{"formula": "Pd2Ni3", "sg": "R-3m", "xc": "MACE-MPA-0 (machine-learned potential)", "lowest optical phonon at the zone centre (negative if imaginary) [cm⁻¹]": 69.81}
{"formula": "hafnium niobium oxide (HfNbO₄)", "sg": "#12", "xc": "r2SCAN meta-GGA", "energy of formation [eV per atom]": -3.28}
{"formula": "strontium aluminum niobate", "sg": "#123", "xc": "MACE-MPA-0 (machine-learned potential)", "shear modulus (Hill average) [GPa]": 97.30, "Young's modulus (Hill average) [GPa]": 242.2, "elastic constant C11 [GPa]": 316.9, "elastic constant C12 [GPa]": 94.00, "elastic constant C13 [GPa]": 95.08, "elastic constant C33 [GPa]": 235.3}
{"formula": "vanadyl molybdate", "case": "atomically thin sheet, uniaxially strained in-plane by -1%, normal to a shortest lattice vector", "xc": "DFT (PBEsol)", "mean distance to the nearest neighbour [Å]": 1.713, "height between the outermost atoms [Å]": 6.289, "shortest distance from Mo to its first shell of neighbours [Å]": 1.773, "longest distance from Mo to its first shell of neighbours [Å]": 1.773, "transverse strain in the plane [%]": -0.097}
{"formula": "HfWS3Se", "sg": "P3m1", "xc": "r2SCAN meta-GGA", "calculated band gap [eV]": 0.00}
{"formula": "w-aluminum nitride", "experiment": "band gap 6.05 eV (2H, direct)", "xc": "GW (G₀W₀@PBE)", "calculated band gap [eV]": 5.58}
{"formula": "NaAsSeTe", "sg": "#156", "xc": "MS2", "calculated smallest direct gap [eV]": 0.700}
{"formula": "Zn₆STe₅", "sg": "#8", "xc": "DFT (PBE)", "shortest distance from Te to its first shell of neighbours [Å]": 2.617, "longest distance from Te to its first shell of neighbours [Å]": 2.699}
{"formula": "VMn₂Tl intermetallic", "sg": "#225", "case": "lattice fixed to that of VMn₂Al", "xc": "r2SCAN meta-GGA", "remark": "doubtful", "elastic Debye temperature [K]": 294.1}
{"formula": "Zr₂Zn intermetallic", "sg": "#139", "xc": "DFT-LDA", "remark": "doubtful: it includes the strain energy of another functional's geometry", "energy of formation [eV per atom]": -0.17}
{"formula": "Ni₂Zn₂SbAs", "sg": "#99", "case": "-1% uniaxial deformation along [001]", "xc": "optB88-vdW", "density of states within about 0.2 eV of the Fermi level [states/eV per atom]": 0.440}
{"formula": "NiSi2", "sg": "Fm-3m", "xc": "DFT (PBE)", "elastic constant C44 [GPa]": 68.67}
{"formula": "In2CN", "sg": "R-3m", "xc": "PET-OMat-S (machine-learned potential)", "remark": "without LO-TO splitting", "top optical phonon [cm⁻¹]": 476}
{"formula": "Hg2SeTe", "sg": "R3m", "xc": "DFT (PBEsol)", "lowest optical phonon at the zone centre (negative if imaginary) [cm⁻¹]": 19.97}
{"formula": "ordered Ge₀.₂₅Si₀.₇₅", "sg": "#31", "case": "ε_biax = +3% in the (010) plane", "xc": "Tersoff (force field)", "volume [Å³ per atom]": 21.5}
{"formula": "Li₃Au intermetallic", "sg": "#225", "xc": "PET-OMat-S (machine-learned potential)", "lowest optical phonon at the zone centre (negative if imaginary) [cm⁻¹]": 158.4}